Calculations on Si on Hf's site next to a vacancy of O in HfO2 (space group Pca21) (charge +1, spin 1/2, on the O site with 4 Hf at a mean 2.18 Å, about C1 symmetry, nucleus: Hf with 7 O at 2.06 to 2.24 Å, 3.77 Å from the atom with the most spin) with HSE06 (remark: hardly checked against measurements for such a metal; the electron may be partly the host's own; the orbital term is left out, and may be large; the isotropic part lacks core polarization) yield an isotropic ¹⁷⁷Hf hyperfine coupling a of 12.8 MHz and an axial ¹⁷⁷Hf hyperfine coupling b (A∥ = a + 2b) of 0.52 MHz.
With DD-PBE0 on HSE06 geometries, we obtain for the vacancy–Y complex (V_{O}–Y_{Zr}) in ordered Hf0.5Zr0.5O2 (space group Pc) (polar orthorhombic phase, Hf and Zr in alternate (001) planes, charge +2, spin 1/2, on the O site with 1 Hf and 2 Zr at a mean 2.11 Å, about C1 symmetry, nucleus: Hf with 7 O at 2.05 to 2.22 Å, 2.14 Å from the atom with the most spin) (remark: the isotropic part lacks core polarization) an isotropic ¹⁷⁷Hf hyperfine coupling a of -21.7 MHz and an axial ¹⁷⁷Hf hyperfine coupling b (A∥ = a + 2b) of 0.67 MHz.